Computed values

Calculations on Rh3Ni3Ru2Al8 (space group P4/mmm, tetragonal) (P4/mmm order with 50% unlike pairs) with hybrid DFT (HSE06) (remark: doubtful: it includes the strain energy of another functional's geometry) yield an E_f of -1.03 eV atom⁻¹.
Calculations on Sr2HfPtO6 (space group Fm-3m) with DFT-PBEsol yield a median optical excitation energy of 7.032 eV.
With DFT-PBEsol, we obtain for Cu2MnGeS4 (space group I-42m) (+1% biaxial strain in the (001) plane) an optical reflectance for 589 nm light of 33.76 %, a refractive index at 589 nm of 3.380, a k at 589 nm of 1.108, a refractive index at 193 nm of 1.950 and a k at 193 nm of 1.605.
Calculations on B2 PdAl (space group Pm-3m, cubic) (+1.6% biaxial strain in the (001) plane) with DFT (r2SCAN) (remark: doubtful: the k-mesh, or the interpolation on it, may be too coarse) yield a V/N of 14.3 A^3/atom.
With DFT-PBEsol, we obtain for Er2Zr2O7 (space group C2/m, monoclinic) a crystal density of 5.951 g/cm^3, an average distance from each atom to its closest neighbor of 2.021 Å, a cell length a of 6.897 Å, a b-axis length of 9.339 Å, a c-axis length of 5.525 Å and a conventional-cell β of 99.53 degrees. Measurements on Er2Zr2O7 (fluorite, Fm-3m) find a density of 7.471 g/cm³ (ceramic, theoretical density).
With DFT-PBEsol, we obtain for BeZn3S3Se (space group P3m1, trigonal) a wavenumber of the lowest-lying optical phonon at the Brillouin zone centre (negative if imaginary) of 51.08 1/cm, an ε∞ (isotropic average) of 6.051, a long-wavelength refractive index n∞ averaged over polarisation directions of 2.460 and a birefringence (ne − no) of 0.040.
Calculations on Rb2TeSeS4 (space group P1) (-1.2% uniaxial strain along [001]) with r2SCAN+D3(BJ)-ATM yield an E_strained − E_unstrained of 0.235 meV atom⁻¹ and a uniaxial stress (tension positive) of -0.203 GPa.
With PBEsol+DMFT, we obtain for BaCaMnO4 (space group Fmm2) a calculated VBM–CBM gap of 1.27 eV.
Calculations on Y3TiN (space group Pm-3m, cubic) with DFT (r2SCAN) yield a spin polarization ratio near the Fermi energy of 11.57 %, a modulus of rigidity (Hill average) of 43.42 GPa, a polycrystalline Young's modulus (Hill) of 52.27 GPa, a stiffness matrix element C11 of 59.76 GPa, a stiffness matrix element C12 of -15.33 GPa and a stiffness matrix element C44 of 47.85 GPa.
With DFT (LDA), we obtain for Ni3Zn2Sn (space group P-3m1, trigonal) a N(E) within ~0.2 eV of EF of 0.504 states/eV per atom.
With DFT (r2SCAN), we obtain for ZrNbAg12Sb2 (space group I4/mmm, tetragonal) (on the lattice of ZrNbPd12Sb2) an average distance from each atom to its closest neighbor of 2.807 Å and a mean distance between the silver site and the 12 closest atoms of 2.826 Å.
Calculations on BaZn2P2 (space group P-3m1) with DFT-PBEsol yield an E_f of -0.67 eV atom⁻¹.
Calculations on BiAlCl6 (space group R-3, rhombohedral) with SevenNet-0 (machine-learned potential) (remark: without LO-TO splitting) yield a highest phonon wavenumber at q = 0 (without LO–TO splitting) of 302 1/cm.
Calculations on InAl4P4N (space group Imm2, orthorhombic) with SevenNet-l3i5 (machine-learned potential) yield a V/N of 19.4 A^3/atom.
With DFT-PBEsol, we obtain for InMnVCl6 (space group P312, trigonal) a V/N of 25.4 A^3/atom.
With DFT-PBEsol, we obtain for KBaHgSb (space group P-43m) a threshold energy for strong absorption (10 per micrometer) of 1.043 eV, an optical reflectance for 589 nm light of 57.73 %, a refractive index at 589 nm of 3.073, a refractive index at 193 nm of 0.956 and a k at 193 nm of 1.610.
With DFT (r2SCAN), we obtain for tetragonal strontium nickel tungstate (-2% uniaxial strain along [001]) a total magnetic moment per atom of 0.20 μB/atom.
With DFT (r2SCAN), we obtain for Cd3SSe2 (space group P3m1, trigonal) a cell length a of 4.284 Å, a c-axis length of 20.95 Å, a crystal density of 5.260 g/cm^3 and an average distance from each atom to its closest neighbor of 2.607 Å.
Calculations on SrCoNiP2 (space group F222, orthorhombic) (I-4m2 order) with SCAN+rVV10 yield a N(E) within ~0.4 eV of EF of 0.511 states/eV per atom, a spin polarization ratio near the Fermi energy of 9.46 % and a highest spin moment of any atom of 1.122 μB.
Calculations on CO2 (carbon dioxide) (space group P6_222, hexagonal) with hybrid DFT (HSE06) yield a calculated smallest valence-to-conduction band gap at the same k-point of 8.810 eV.
Calculations on Mg2ZnAl (space group P4mm) with WC (remark: doubtful: it includes the strain energy of another functional's geometry) yield a relative energy vs. the P63/mmc polymorph of -32.26 meV atom⁻¹.
Calculations on MoCr3Al2C2 (space group P3m1, trigonal) with DFT (r2SCAN) yield a stiffness matrix element C33 of 376.7 GPa, a stiffness matrix element C44 of 148.7 GPa, a Voigt-Reuss-Hill Poisson ratio ν_VRH of 0.217, a longitudinal sound velocity vl (polycrystalline) of 8.153 km s⁻¹, an aggregate shear-wave velocity VS of 4.902 km s⁻¹ and a Debye temperature from elastic constants of 715.0 K.
With MS-PBEl, we obtain for 1T-vanadium ditelluride (space group P-3m1, trigonal) (no spin) (remark: doubtful: it includes the strain energy of another functional's geometry) an energy relative to the ferromagnetically initialized configuration of 174.6 meV per V atom.
With r2SCAN+rVV10, we obtain for Ti6NiAl (space group Pm-3, cubic) (+0.5% biaxial strain in the (001) plane) a N(E) within ~0.2 eV of EF of 1.255 states/eV per atom, an E_strained − E_unstrained of 0.468 meV atom⁻¹ and a mean biaxial stress (tension positive) of 1.072 GPa.
With r2SCAN+SOC, we obtain for Nb2Ru5 (space group R-3m) a N(E) within ~0.2 eV of EF of 1.227 states/eV per atom.
With HSE06+D3(BJ), we obtain for WSnS2Se2 (space group R3m) (remark: doubtful) a calculated smallest valence-to-conduction band gap at the same k-point of 1.619 eV.
With hybrid DFT (HSE06), we obtain for Mg2RuH6 (space group Fm-3m, cubic) (remark: doubtful) a directional harmonic mean hole mass ⟨1/mh*⟩⁻¹ of 8.430 mₑ.
Calculations on MgRhSi2 (space group P2_1/m, monoclinic) with vdW-DF-cx (remark: doubtful: it includes the strain energy of another functional's geometry) yield an E_f of -0.46 eV atom⁻¹.
Calculations on Fe2Pt3Cu2 (space group C2/m) with DFT-PBEsol yield a mean distance between the copper site and the 12 closest atoms of 2.663 Å.
Calculations on NaZrPO5 (space group C2/c, monoclinic) (+2.4% biaxial strain in the (001) plane) with DFT (r2SCAN) yield a calculated VBM–CBM gap of 4.64 eV.
With DFT-PBEsol, we obtain for Ta2RhAuCo2Cd2 (space group P-4m2, tetragonal) a V/N of 15.2 A^3/atom.
Calculations on Nb2WTe6 (space group C2/m, monoclinic) with TM (remark: doubtful) yield a N(E) within ~0.2 eV of EF of 0.339 states/eV per atom.